Computed values

hydrogen-terminated Si(001)-2×1 surface, reaction Cl(g) + H* → HCl(g) (abstraction by a radical) at a surface Ge atom next to Si, slab model with a 2.36 nm² lateral cell | RPBE//r2SCAN+rVV10 (remark: r2SCAN+rVV10 missed its lab check on barriers; no saddle was found) | energetic span of the reaction path, desorption included (largest rise from any state to a later one) 0.00 eV
(101) surface of α-cristobalite SiO2 with a single-silanol density of 4.9 nm⁻², S atom (bonded to O and Si of the surface) of adsorbed atomic S, coverage = 0.61/nm2 | r2SCAN+rVV10 (remark: at best metastable, as a reacted form is lower; a bond of the surface opens) | length of the S-O bond to the substrate 1.67 angstrom | length of the S-Si bond to the substrate 2.11 angstrom | height above the topmost non-hydrogen atom of the adsorbate-free surface -0.1 angstrom
antipolar orthorhombic Pbca Hf0.5Zr0.5O2 with an aluminum cation fraction of 6.25% and a compensating oxygen-vacancy concentration of 1.56% of O sites, epitaxial constraint: polar phase (001), biaxial strain -2%, orientation of lowest energy for this phase, 1 SQS, Hf15Zr15Al2O63 | r2SCAN+rVV10 (remark: not checked against measurements) | energy relative to the polar orthorhombic Pca2_1 film -25.9 meV per formula unit
amorphous Ga-Zn oxide (Ga:Zn = 5:1), O atom (bonded to 3 Ga; 3.63 Å from the defect) at interstitial H (charge -1; as a hydroxyl; nearest metals Ga at 2.6 Å, Zn at 2.7 Å, Ga at 3.1 Å, Ga at 3.2 Å and Ga at 3.3 Å) | r2SCAN meta-GGA (remark: such values missed their lab check; a learned potential made the glass; metals trap two of the electrons, and in HSE06 such forms are almost never as stable as charge +1; includes a lasting rearrangement of the glass) | C_Q (e²qQ/h) of ¹⁷O 6.29 MHz | electric field gradient asymmetry parameter 0.42
initially bare Si0.5Ge0.5(100), with buckled dimers (p(2×2)), after adsorbing 3.3 Br per nm², removal of one surface atom as GeBr4(g), 1.23 nm² cell | HSE06//r2SCAN+rVV10 (remark: not checked against measurements; an upper bound; one random arrangement of the alloy) | removal energy at the easiest site found, with any ligands taken from the surface 6.07 eV
Si (space group Fd-3m), (111) intrinsic stacking fault, compressed by 3% perpendicular to the plane, with the work term for that constant stress included | PBEsol on r2SCAN geometries (remark: not checked against measurements) | fault energy per unit area 62.3 mJ/m²
Hg impurity at the Σ9 (221)[1-10] symmetric tilt grain boundary in face-centered cubic Al, one Al atom replaced by solute per 0.96 nm² of GB, 2.5 Å from the boundary plane | r2SCAN meta-GGA (remark: this method missed its lab check) | segregation energy ΔE_seg from a bulk Al substitutional site (negative if bound) -0.27 eV
NH2/NH-terminated β-Si3N4(0001) (6.0 NH2/nm², 6.0 NH/nm²), etch step (*N)2SiF2 + HF(g) + MeOH(g) → (*N)SiF3 + *NH + CH3OH(g) (HF breaking the Si-N back bond, with MeOH as the proton's relay; once the site has reacted with 1 HF; the site also has a dative bond to *NH2), simulation box with 1.50 nm² in-plane area | r2SCAN+rVV10 (remark: a lower adsorbed state, with the proton already passed, may exist) | zero-point energy term ΔZPE in the reaction barrier from the adsorbed state 0.02 eV | ZPE contribution to E_coads of both molecules before reaction 0.12 eV
bare (-111) surface of monoclinic HfO2, C atom (bonded to 2 H, C and Zn, and to Hf of the surface) of intact adsorbed ZnEt2, coverage = 0.76/nm2 | r2SCAN ΔSCF on r2SCAN+rVV10 geometries (remark: its lab check passed, but had no case like this) | C 1s core ionization energy (relative to the vacuum level of the surface with no adsorbate, calibrated using one experimental peak) 288.66 eV
Pt-substitutional Re in freestanding ML 1T-PtSe2 | rev-vdW-DF2 (remark: such values missed their lab check) | (1+/0) level relative to the valence band maximum 0.13 eV | (1+/0) level's depth below the conduction band minimum 1.17 eV | vacuum-aligned ε(+1/0) -5.73 eV | (0/1-) level relative to the valence band maximum 1.37 eV | (0/1-) level's depth below the conduction band minimum -0.07 eV | vacuum-aligned ε(0/-1) -4.49 eV
gas-phase bond cleavage in TiOI⁻ yielding TiO + I⁻ | ωB97M-V//ωB97X-D3(BJ) (remark: not checked against measurements) | dissociation energy at 0 K 1.89 eV
pristine α-Al2O3(0001), surface O atom (bonded to 2 Al, and to Si of the adsorbate; 0.5 Å above the adsorbate-free surface's top heavy atom) beside reacted SiMe2(NMe2)2 (split into C4H12NSi (on Al and O) and C2H6N (on Al)), coverage = 0.73/nm2 | HSE06 ΔSCF on r2SCAN+rVV10 geometries (remark: its lab check passed, but had no case like this; other products may be lower) | O 1s core ionization energy (relative to the vacuum level of the surface with no adsorbate, calibrated using one experimental peak) 536.43 eV | O 1s binding energy shift relative to the substrate peak 1.20 eV
gaseous Ru(C6H6)2, name: bis(benzene)ruthenium | ωB97X-D3(BJ) | zero-point energy 5.604 eV
diamond-cubic Ge (space group Fd-3m), nickel substitutional | DD-RSH-CAM (remark: an unsure finite-size correction; spin-orbit coupling matters here, and is left out; may be too deep; less sure for a partly filled d or f shell; a charge may not be stable; a less sure level; this method missed its lab check) | (1-/2-) level relative to the valence band maximum 0.59 eV | (1-/2-) level's depth below the conduction band minimum 0.12 eV; vs experimental value: Ge (Fd-3m): defect level above the valence band = 0.22 eV (for Ni, double acceptor, first ionisation level), defect level below the conduction band = 0.303 eV (for Ni, substitutional double acceptor, -/2-, n-type, Arrhenius activation energy, DLTS)
the gas-phase reaction Al(CH3)3 + cyclo[OSiH2OSiH2] → Al(OSiH2OSiH2CH3)(CH3)2, second reactant: a molecular model of a siloxane ring of two Si; surface modeled: silica | PW6B95-D3(BJ)//ωB97X-D3(BJ) (remark: not checked against measurements; the new group bends back onto the metal, which a surface may not allow) | reaction enthalpy ΔHr (298 K) -196.5 kJ/mol
Cu(CH3C(O)CHC(CH2)O)(P(CH3)3) adsorbed on Cu(111) | optB88-vdW//rev-vdW-DF2 (remark: the same calculation in rev-vdW-DF2 missed its lab check) | ΔEf (vs. Cu(s), CH4(g), H2O(g), PH3(g), H2(g)) 5.40 eV